{"formula": "Au cluster with 3 atoms on Ti(0001)", "case": "lowest flat-lying form", "xc": "PBEsol", "remark": "the program warned about an electronic state; the slab's magnetism may be an artefact", "shortest Au-Au internuclear distance in the cluster [Å]": 2.93, "minimum distance to surface Ti atoms [Å]": 2.59, "net spin magnetization of the cluster by Hirshfeld partitioning [Bohr magnetons]": 0.0, "energy to detach the cluster from the support with its shape held frozen (positive if bound) [eV]": 10.90}
{"formula": "quartz (SiO2)", "sg": "#154", "case": "B interstitial, charge -1, atom: O with 1 B at 1.31 Å and 1 Si at 1.78 Å, part of the defect", "xc": "HSE06 ΔSCF on r2SCAN geometries", "remark": "such values missed their lab check", "O 1s core-level shift (CLS) referenced to the ideal bulk crystal [eV]": -2.39}
{"formula": "β-Si3N4", "sg": "#176", "case": "Fe dopant on a Si site", "xc": "DD-RSH-CAM", "remark": "less sure for a partly filled d or f shell; a charge may not be stable; this method missed its lab check", "(+/0) thermodynamic transition level above the valence band edge [eV]": 0.40, "(+/0) thermodynamic transition level below the conduction band edge [eV]": 6.49}
{"formula": "surface reaction CH2CO_ads → CH2C_ads + O_ads on single-crystal W(110)", "xc": "harmonic transition-state theory on RPBE//rev-vdW-DF2", "log10 of the forward rate coefficient in s⁻¹ at 200 °C": 10.2, "log10 of the forward rate coefficient in s⁻¹ at 300 °C": 10.8, "log10 of the forward rate coefficient in s⁻¹ at 400 °C": 11.3, "lg(k_rev/s⁻¹) at 300 °C, site-normalised, unit coverages": -3.5, "reactive sticking coefficient at 300 °C (log10)": 0.0}
{"formula": "α-Al2O3", "sg": "R-3c", "case": "vacancy of O next to interstitial H, charge 0, spin 1/2, about C1 symmetry, nucleus: Al with 5 O at 1.87 to 2.02 Å, with the most spin", "xc": "HSE06", "remark": "this charge is never the stable one; the isotropic part lacks core polarization", "isotropic hyperfine parameter a for ²⁷Al [MHz]": 821, "axial hyperfine coupling constant b of ²⁷Al with A∥ = a + 2b [MHz]": 30.1}
{"formula": "a shorted capacitor of wurtzite Al0.67Sc0.33N (0001) between Pt(111) electrodes", "case": "8 cation planes thick, ordered alloy with zigzag chains of the rarer cation, fcc Pt strained to fit the film, abrupt single-domain model, with 1/3 N added for each outermost cation at its top interface, at the top electrode", "xc": "PBEsol on r2SCAN+rVV10 geometries", "remark": "the same calculation in r2SCAN+rVV10 missed its lab check; includes any change in the interface's bonding", "change in the interfacial barrier EC − EF on ferroelectric switching (P away from minus toward the electrode) [eV]": 0.05}
{"formula": "Ca-Zr co-doped wurtzite AlN with 8.33% Ca and 8.33% Zr on the cation sites", "case": "(0001) film at +3% biaxial strain, one quasi-random Al40Ca4Zr4N48 cell, single domain", "xc": "PBEsol", "remark": "not checked against measurements", "piezoelectric coefficient e33 [C/m²]": 2.72, "piezoelectric coefficient e31 [C/m²]": -0.54, "piezoelectric coefficient e15 [C/m²]": -0.17, "effective piezoelectric stress coefficient e31,f of a clamped film [C/m²]": -2.10}
{"formula": "4H-SiC", "sg": "P63mc", "case": "B on Si's site, on the 2b site with 4 C neighbours at a mean 1.89 Å, in the growth that favours it most, with chemical potentials relative to the elements of -0.16 eV for B and -0.59 eV for Si", "xc": "r2SCAN with HSE06 band edges", "remark": "not checked against measurements", "formation energy in the -1 charge state with the Fermi level at the valence band maximum [eV]": 2.94, "E_form (EF at midgap) [eV]": 1.37}
{"formula": "RuAl", "sg": "Pm-3m", "case": "under a constant hydrostatic pressure of 4 GPa, in shear on (110) along [001], other stresses relaxed, stress and strain counted from the hydrostatic state", "xc": "r2SCAN", "remark": "run without spin, though a magnetic state lies lower at the highest stress", "strain enthalpy at 1.4% shear strain [meV per atom]": 1.1, "strain enthalpy at 3.5% shear strain [meV per atom]": 7.0, "strain enthalpy at 7% shear strain [meV per atom]": 27.6, "strain enthalpy at 10.5% shear strain [meV per atom]": 60.6, "strain enthalpy at 14% shear strain [meV per atom]": 103.6, "strain enthalpy at 17.5% shear strain [meV per atom]": 153.8}
{"formula": "low-density amorphous InGaZnO4 (5.24 g/cm³)", "case": "O atom (bonded to 2 In, 1 Ga and 1 Zn; to 2 In and 1 Zn without the defect; 3.58 Å from the defect) at interstitial H (charge +1; as a hydroxyl; nearest metals Zn at 2.4 Å, Zn at 2.4 Å, In at 2.7 Å, In at 2.7 Å and In at 2.7 Å)", "xc": "LAK on r2SCAN geometries", "remark": "such values missed their lab check; a learned potential made the glass; the sign means little, as η is near 1", "NQCC C_Q for ¹⁷O [MHz]": 2.81}
{"formula": "substitutional Si at the Ti site 1.3 Å below the Al-terminated Al3Ti(110) surface", "case": "Si relaxes off the site", "xc": "r2SCAN+rVV10 on rescaled rev-vdW-DF2 geometries", "remark": "the same calculation in rev-vdW-DF2 missed its lab check on pure metals", "substitutional energy of Si at the Ti site (μ_Si and μ_Ti from the pure solids) [eV]": 2.62, "energy of segregation from the corresponding site 4.0 Å deep to this site (negative if favorable) [eV]": 0.26}
{"formula": "clean Ge(001)-2x1", "case": "reaction 2 As (top layer) → As2(g) + a dimer vacancy (desorption of a group V dimer) at the two atoms of one dimer (bare As and bare As), 2.56 nm² cell", "xc": "HSE06-D3(BJ)//r2SCAN+rVV10", "remark": "not checked against measurements", "reaction energy to the separated products [eV]": 5.03}
{"formula": "gas-phase reaction S(NMe2) → S + NMe2", "xc": "r2SCAN-D4//PBE0-D3(BJ)", "remark": "not checked against measurements", "enthalpy of bond dissociation at 298 K [kJ/mol]": 309.4}
{"formula": "c-Si", "case": "substitutional Co impurity", "xc": "r2SCAN", "remark": "this charge state isn't settled; may be far off, from a poor partition", "Bader charge of the Co atom in charge state -1 [e]": -0.72}
{"formula": "t-phase HfO2 (P42/nmc) with 3.12% Ba (cation-site basis) and 1.56% compensating O vacancies (O-site basis)", "case": "stress-free, one quasi-random Hf31BaO63 cell", "xc": "r2SCAN+rVV10", "remark": "the tetragonal cell is distorted, and is tetragonal only on average", "Z*(Ba), mean [e]": 2.79, "Z*(Hf), mean [e]": 5.24, "Z*(O), mean [e]": -2.62}
{"formula": "gas-phase dissociation ZrMeF3⁺ → ZrMeF2 + F⁺", "xc": "ωB97M-V//ωB97X-D3(BJ)", "remark": "not checked against measurements", "D(0 K) [eV]": 14.52}
{"formula": "surface reaction Al(CH3)I2_ads → Al(CH3)I_ads + I_ads on single-crystal Cu(111)", "xc": "harmonic transition-state theory on RPBE//rev-vdW-DF2", "log10 of the forward rate coefficient in s⁻¹ at 200 °C": 12.0, "log10 of the forward rate coefficient in s⁻¹ at 300 °C": 12.0, "log10 of the forward rate coefficient in s⁻¹ at 400 °C": 12.1, "reactive sticking coefficient at 300 °C (log10)": 0.0}
{"formula": "thermal ALD of NbSi2 on Si-terminated NbSi2(10-12) from NbCl5, then SiH3CH3", "case": "doses: 10 Pa for 2 s then 100 Pa for 10 s, with 5 s purges", "xc": "a mean-field microkinetic model on optB88-vdW//rev-vdW-DF2 (worse than guessing on published processes)", "remark": "this model missed its lab check; some by-products' volatility is assumed; saturation is unsure, as dense layers rebuild the surface; no growth of NbSi2, with solid Nb6C5 favoured; that may be false, as this functional puts deposition too far uphill; the outcome rests on a by-product's vapour pressure, which is very unsure", "net number of Nb atoms deposited per unit area per cycle at 100 °C [atoms/nm²]": 0.00, "net number of Si atoms deposited per unit area per cycle at 100 °C [atoms/nm²]": 0.00}
{"formula": "RuOF4* + Zn* -> RuOF3* + ZnF* on Ru (0001)", "xc": "RPBE//rev-vdW-DF2", "remark": "the saddle is only one stage's, and another may be higher; DFT didn't follow the whole path; the top lies below the separated reactants or products", "activation energy Ea (reference: reactants adsorbed separately) [eV]": -0.01}
{"formula": "hydrogen interstitial defect in a-In-Zn-O, In/Zn = 5/1", "case": "174-atom sample no. 6", "xc": "DD-PBE0", "remark": "a learned potential made the glass; not checked against measurements", "(+1/-1) transition level below the conduction band minimum (most stable site for each charge state, hydride only for charge -1) [eV]": -1.02, "CTL (+1/-1) depth from the CBM, most stable site at each charge [eV]": -0.90}
{"formula": "amorphous Ga2O3", "case": "Ga atom (with a share of the trapped electrons; neighbours O at 1.89, 1.98, 2.03 and 2.04 Å; nearest metal Ga at 2.45 Å; 1.5 Å from the defect) at an O vacancy (charge 0; the missing O was bonded to 3 Ga; nearest metals Ga at 1.4 Å, Ga at 1.5 Å, Ga at 2.3 Å, Ga at 3.2 Å and Ga at 3.6 Å)", "xc": "r2SCAN", "remark": "such values missed their lab check; a learned potential made the glass", "⁷¹Ga quadrupolar coupling constant C_Q [MHz]": -23.6, "EFG asymmetry parameter η": 0.79}
{"formula": "clean Mo(110)", "case": "N atom (in H6NSi3; bonded to 3 Si, and to Mo of the surface) of reacted trisilylamine (split into H7NSi3 (on Mo) and 2 × H (on Mo)), coverage 0.89 per nm²", "xc": "PBEsol ΔSCF on r2SCAN+rVV10 geometries", "remark": "not checked against measurements; other products may be lower", "ΔBE(N 1s) vs. N bonded to 3 Si in gas-phase SiH3(NSi2H6), after adding the work function Φ of the adsorbate-free surface [eV]": -1.80}
{"formula": "the gas-phase dissociative electron attachment e⁻ + AlCl2(OCH2CF3) → AlCl(OCH2CF3) + Cl⁻", "xc": "r2SCAN-D4//ωB97X-D3(BJ)", "remark": "not checked against measurements", "thermochemical threshold Eth(0 K) [eV]": 1.48}
{"formula": "WSi2 (C11b), (112)[1-10] symmetric tilt GB, C on Si site", "case": "one solute atom per 0.82 nm²", "xc": "r2SCAN", "remark": "not checked against measurements; the solute relaxes over 1 Å off that site", "lowest segregation energy, referenced to a substitutional site in bulk WSi2 (negative values favour segregation) [eV]": -3.07}